Computed values

crystal, symmetry, case, functional, remark, result
MoMnGaC, P63mc, -, r2SCAN+rVV10, -, D(E) averaged from about 0.4 eV below to about 0.4 eV above EF 0.465 states/eV per atom; spin polarisation near the Fermi level -25.49 %; largest atomic spin magnetic moment 2.417 μ_B
HfCo6Zn5, Cmmm, -, HSE06, -, D(E) averaged from about 0.4 eV below to about 0.4 eV above EF 0.423 states/eV per atom
hexagonal Rh₃YB₂, "P6/mmm, hexagonal", "Al on the B site, substituted fraction x = 1/12", r2SCAN, -, D(E) averaged from about 0.4 eV below to about 0.4 eV above EF 0.352 states/eV per atom
Y3O, P6322, "neutral O vacancy, 24-atom cell", HSE06, -, D(E) averaged from about 0.4 eV below to about 0.4 eV above EF 0.970 states/eV per atom
Hf6PtGe2, P31m, "Au substituting for Pt, 1 in 6", r2SCAN+SOC, -, D(E) averaged from about 0.4 eV below to about 0.4 eV above EF 0.772 states/eV per atom
L12 Pd₃V, -, -, HSE06, not the ground state, D(E) averaged from about 0.4 eV below to about 0.4 eV above EF 0.778 states/eV per atom; spin polarisation near the Fermi level 32.55 %; largest atomic spin magnetic moment 2.197 μ_B
rhombohedral Ti₃ScMg₂S₈, "R3̄m, rhombohedral", "N on the S site (next to 1 Mg and 3 Ti), substituted fraction x = 1/16", r2SCAN, "doubtful: the average over energy may be far from the value at the Fermi level itself, and can even change the other way", D(E) averaged from about 0.4 eV below to about 0.4 eV above EF 0.596 states/eV per atom
orthorhombic MoWV₂Te₈, "Pmm2, orthorhombic", "As on the Te site (next to 2 Mo and 1 V), substituted fraction x = 1/16", r2SCAN+rVV10, -, D(E) averaged from about 0.4 eV below to about 0.4 eV above EF 0.471 states/eV per atom; total spin magnetic moment of the cell 3.545 μ_B; largest atomic spin magnetic moment 1.312 μ_B